First-principles data

compound & symmetry & case & functional & remark & result & experiment \\
\hline
L10 PtZn & - & - & CHGNet 0.3.0 (machine-learned potential) & doubtful: it relaxed to a cell whose proportions differ from the given one's by over 8% & wavenumber of the lowest-lying optical phonon at the Brillouin zone centre (negative if imaginary) 99.88 cm-1 & - \\
ordered Zr₀.₅Ti₀.₅O₂ & Pmn2₁, No. 31 & +2% equibiaxial strain in (001), other strain components zero & DFT-LDA & - & conduction-band effective mass 0.96 m_0 & - \\
RhCo & R3̄m, No. 166 & - & DFT (PBE) & - & density of states N(E) averaged over approximately EF ± 0.2 eV 1.413 states/eV per atom; average electron speed at the Fermi level 3.516 10⁵ m/s; spin polarization near the Fermi level -38.47 %; maximum atom-resolved spin moment 1.998 Bohr magnetons; total energy with respect to the P3̄m1 structure -1.73 meV/atom & - \\
CsKMgSe₂ & P4̄m2, No. 115 & - & DFT (PBEsol) & - & heat of formation -0.84 eV/atom & - \\
GaAlO3 & R32 & R32 order with 12% unlike pairs & DFT (PBEsol) & - & heat of formation -2.54 eV/atom & - \\
Na₃F₂Cl & C2/c, No. 15 & - & DFT (PBEsol) & - & polycrystalline shear modulus in the Voigt-Reuss-Hill approximation 16.19 GPa; polycrystalline Young's modulus (Hill) 39.99 GPa; ω_max(Γ) of the simulation cell 306.7 cm-1; energy relative to the Immm ordering -1.661 meV/atom; Poisson's ratio (Voigt–Reuss–Hill average) 0.235; polycrystalline longitudinal sound velocity 4.340 km/s & - \\
Pb3Zr2TiO9 & Pm & - & DFT (PBEsol) & - & V/N 13.9 A^3/atom & - \\
ordered W₀.₅Mo₀.₅S₂ & - & nanosheet, +3.2% uniaxial strain along the shortest lattice vector & DFT (PBEsol) & - & wavenumber of the lowest-lying optical phonon at the Brillouin zone centre (negative if imaginary) 143.3 cm-1 & - \\
HgMgSeTe & R3m, No. 160 & - & DFT (PBE) & without LO-TO splitting & highest Γ-point phonon frequency 232 cm-1 & - \\
MoNiSi₂ & Pmn2₁, No. 31 & - & DFT (PBE) & doubtful & density of states N(E) averaged over approximately EF ± 0.2 eV 0.205 states/eV per atom & - \\
TaNbO₅ & Pmc2₁, No. 26 & - & DFT (PBEsol) & - & V/N 12.3 A^3/atom & - \\
GaBNSb & R3m, No. 160 & P = 3 GPa & DFT (PBEsol) & - & cell length a 3.433 Å; lattice parameter c 17.20 Å; crystallographic density Dx 6.137 g/cm3; average nearest-neighbor distance 1.838 Å; minimum distance from N to its nearest neighbors 1.538 Å; longest center-to-vertex distance in the N coordination polyhedron 1.538 Å & - \\
TiAg & P4/nmm, No. 129 & - & DFT (PBEsol) & without LO-TO splitting & highest Γ-point phonon frequency 290 cm-1 & - \\
GaSb & - & - & PBE+D3(BJ) & - & bulk modulus B 50 GPa & bulk modulus 56.4 GPa \\
IrMoO₅ & Amm2, No. 38 & - & DFT (PBE) & - & V/N 13.2 A^3/atom & - \\
In₂GaSbAs₂ & Imm2, No. 44 & - & revTPSS & - & V/N 28.6 A^3/atom & - \\
TlGaS₂ & - & nanosheet & DFT (PBE) & - & calculated smallest direct gap 1.273 eV & - \\
CsAuO & Cmcm & - & PBE+U+D3 & doubtful & mh* (harmonic average over directions) 1.899 m_0 & - \\
Mg₂CdGeO₄ & P4mm, No. 99 & - & rev-vdW-DF2 & - & crystallographic density Dx 4.779 g/cm3; average nearest-neighbor distance 2.065 Å; cell length a 3.887 Å; lattice parameter c 6.845 Å; average nearest-neighbor distance at the 4-coordinate Ge site 2.114 Å & - \\
NbSnS3Se & P3m1 & on the lattice of VSnS3Se & DFT (PBEsol) & - & density of states N(E) averaged over approximately EF ± 0.2 eV 0.408 states/eV per atom & - \\
AuBiH₄ & Cmmm, No. 65 & - & PBE+D3(BJ) & - & crystallographic density Dx 8.915 g/cm3; average nearest-neighbor distance 1.873 Å; cell length a 6.616 Å; b-axis length 7.324 Å; lattice parameter c 3.152 Å; first-shell ⟨d⟩ at the H site 2.056 Å & - \\
rutile SnO2 & P42/mnm & +1.5% uniaxial strain along [100] & DFT (PBE) & - & wavenumber of the lowest-lying optical phonon at the Brillouin zone centre (negative if imaginary) 119.3 cm-1 & - \\
Ba₃LaCrO₆ & R3̄c, No. 167 & - & PBE+U & - & cell length a 10.41 Å; lattice parameter c 12.03 Å & - \\
cubic BSb & - & - & revPBE+D3(BJ) & - & conduction-band effective mass 0.30 m_0 & - \\